First-principles data

Pt3Ag4 (R3, no. 146), neutral antisite Pt on the Ag sublattice (site 1 of 2), 28 atoms/cell by r²SCAN => density of states within about 0.4 eV of the Fermi level 0.630 states/eV per atom
rh-In2O3 by DD-r2SCANH => calculated widest gap near the Fermi level 3.371 eV, calculated gap between filled and empty levels 3.371 eV; vs experiment: optical gap 3.7 eV (corundum (α))
WNi2 (110) (Immm, no. 71), 6.4 Å thick film by GGA-PBEsol => surface energy 2.73 J/m2
Rh2Pd (I4/mmm), Ni substituting for Rh, 1 in 18 by r2SCAN+rVV10 (remark: doubtful: the cells may be in different spin or electronic states, so their differences needn't come from the stated change) => substitution energy -0.13 eV